Simulation summary

We ran r2SCAN+rVV10 on C1 Cl1 Y1 (space group P2_1/c) and found that its width of the clear window above the lowest plasmon is 0.28 eV, its width of the hyperbolic range of photon energy is 1.54 eV, its chroma C* is 3, its lightness L* is 54, its redness a* is 3 and its yellowness b* is 1.
When Al4 Au1 Pt1 (space group P4/mmm) is calculated with r²SCAN, the width of the clear window above the lowest plasmon is 0.00 eV, the width of the hyperbolic range of photon energy is 0.00 eV, the chroma C* is 55, the lightness L* is 92, the redness a* is -12 and the yellowness b* is 54.
When Li1 Mg2 Sb1 (space group Fm-3m) is calculated with r²SCAN, the width of the clear window above the lowest plasmon is 0.00 eV, the width of the hyperbolic range of photon energy is 0.00 eV, the chroma C* is 28, the lightness L* is 94, the redness a* is -13 and the yellowness b* is 25.
We ran r2SCAN+rVV10 on Cs4Te2Cl3 (space group P4/mmm) and found that its width of the clear window above the lowest plasmon is 1.48 eV, its width of the hyperbolic range of photon energy is 2.41 eV, its chroma C* is 32, its lightness L* is 81, its redness a* is -9 and its yellowness b* is 30.
When Ba1 Bi1 I1 (space group P4/nmm) is calculated with r2SCAN+rVV10, the width of the clear window above the lowest plasmon is 0.09 eV, the width of the hyperbolic range of photon energy is 1.91 eV, the chroma C* is 40, the lightness L* is 66, the redness a* is 33 and the yellowness b* is 23.
When PdBeSi (space group F-43m) is calculated with r²SCAN, the width of the clear window above the lowest plasmon is 0.00 eV, the width of the hyperbolic range of photon energy is 0.00 eV, the chroma C* is 12, the lightness L* is 96, the redness a* is -3 and the yellowness b* is 12.
When K1 O6 Os2 (space group P-1) is calculated with r²SCAN, the width of the clear window above the lowest plasmon is 0.00 eV, the width of the hyperbolic range of photon energy is 0.00 eV, the chroma C* is 23, the lightness L* is 61, the redness a* is 17 and the yellowness b* is 15.
We ran r2SCAN+rVV10 on Li4 Na1 Sb4 (space group Immm) and found that its width of the clear window above the lowest plasmon is 0.00 eV, its width of the hyperbolic range of photon energy is 2.25 eV, its chroma C* is 5, its lightness L* is 81, its redness a* is 2 and its yellowness b* is -4.
We ran r2SCAN+rVV10 on Ba1 H8 Ir1 Mg2 (space group R-3m) and found that its width of the clear window above the lowest plasmon is 0.00 eV, its width of the hyperbolic range of photon energy is 0.00 eV, its chroma C* is 40, its lightness L* is 45, its redness a* is 32 and its yellowness b* is 24.
When Sr2CrMoO6 (space group Fm-3m) is calculated with r²SCAN, the width of the clear window above the lowest plasmon is 1.15 eV, the width of the hyperbolic range of photon energy is 0.00 eV, the chroma C* is 24, the lightness L* is 59, the redness a* is -23 and the yellowness b* is 6.
When CaY2Te3 (space group P-3m1) is calculated with r2SCAN+rVV10, the width of the clear window above the lowest plasmon is 0.00 eV, the width of the hyperbolic range of photon energy is 0.55 eV, the chroma C* is 18, the lightness L* is 47, the redness a* is 17 and the yellowness b* is 6.
We ran r²SCAN on K1 O5 Ta2 (space group I4_1/amd) and found that its width of the clear window above the lowest plasmon is 2.12 eV, its width of the hyperbolic range of photon energy is 0.68 eV, its chroma C* is 28, its lightness L* is 49, its redness a* is -15 and its yellowness b* is 23.
We ran r²SCAN on KSe (dipotassium diselenide) (space group P6_3/m) and found that its width of the clear window above the lowest plasmon is 1.74 eV, its width of the hyperbolic range of photon energy is 1.38 eV, its chroma C* is 9, its lightness L* is 34, its redness a* is -1 and its yellowness b* is -9.
We ran r²SCAN on TlBa2TeO6 (space group Fm-3m) and found that its width of the clear window above the lowest plasmon is 0.49 eV, its width of the hyperbolic range of photon energy is 0.00 eV, its chroma C* is 13, its lightness L* is 41, its redness a* is 12 and its yellowness b* is 5.
We ran r2SCAN+rVV10 on Au2 Sr1 (space group P6/mmm) and found that its width of the clear window above the lowest plasmon is 0.00 eV, its width of the hyperbolic range of photon energy is 0.00 eV, its chroma C* is 11, its lightness L* is 75, its redness a* is -8 and its yellowness b* is 8.
We ran r²SCAN on Lu1 N6 (space group P6_3/m) and found that its width of the clear window above the lowest plasmon is 0.00 eV, its width of the hyperbolic range of photon energy is 0.42 eV, its chroma C* is 23, its lightness L* is 63, its redness a* is 0.00 and its yellowness b* is -23.
When Dy2 S6 Sc3 (space group C2/m) is calculated with r²SCAN, the width of the clear window above the lowest plasmon is 0.00 eV, the width of the hyperbolic range of photon energy is 0.00 eV, the chroma C* is 30, the lightness L* is 40, the redness a* is 29 and the yellowness b* is 3.
When NaBi (space group P4/mmm) is calculated with r²SCAN, the width of the clear window above the lowest plasmon is 0.27 eV, the width of the hyperbolic range of photon energy is 2.10 eV, the chroma C* is 1, the lightness L* is 88, the redness a* is 0.00 and the yellowness b* is -1.
When Hf1 Na1 S2 (space group R-3m) is calculated with r2SCAN+rVV10, the width of the clear window above the lowest plasmon is 0.94 eV, the width of the hyperbolic range of photon energy is 1.29 eV, the chroma C* is 28, the lightness L* is 39, the redness a* is 23 and the yellowness b* is -16.
We ran r2SCAN+rVV10 on Ca1 S3 Th2 (space group I4/mmm) and found that its width of the clear window above the lowest plasmon is 0.00 eV, its width of the hyperbolic range of photon energy is 0.44 eV, its chroma C* is 46, its lightness L* is 77, its redness a* is 1 and its yellowness b* is 46.
When MgCuGe (space group P4/nmm) is calculated with r²SCAN, the width of the clear window above the lowest plasmon is 0.00 eV, the width of the hyperbolic range of photon energy is 0.00 eV, the chroma C* is 29, the lightness L* is 65, the redness a* is 29 and the yellowness b* is -6.
We ran r²SCAN on Ac1 Bi1 Te1 (space group P4/nmm) and found that its width of the clear window above the lowest plasmon is 0.00 eV, its width of the hyperbolic range of photon energy is 1.54 eV, its chroma C* is 12, its lightness L* is 54, its redness a* is 9 and its yellowness b* is -9.
We ran r²SCAN on Cu1 Li1 Sb1 (space group P4/nmm) and found that its width of the clear window above the lowest plasmon is 0.25 eV, its width of the hyperbolic range of photon energy is 0.00 eV, its chroma C* is 48, its lightness L* is 73, its redness a* is 27 and its yellowness b* is 40.
When K1 S4 Ta2 (space group Pmm2) is calculated with r2SCAN+rVV10, the width of the clear window above the lowest plasmon is 1.06 eV, the width of the hyperbolic range of photon energy is 0.70 eV, the chroma C* is 6, the lightness L* is 58, the redness a* is 3 and the yellowness b* is -6.